Simulation summary

Calculations on tetragonal BaCaZr₂O₆ (P4/mmm) (external pressure of 8 GPa) with HSE06@PBE yield a calculated smallest direct gap of 5.506 eV.